First-principles data

According to ωB97M(2) with measured sublimation enthalpies, the reaction Ir(C2H4)2(acac)(g) + 23/2 N2O(g) → Ir(s) + 2 C2H4(g) + 5 CO2(g) + 23/2 N2(g) + 7/2 H2O(g) (acac: acetylacetonate) (remark: the same calculation in ωB97M-V missed its lab check) has an enthalpy of reaction at 298 K of -34.65 eV.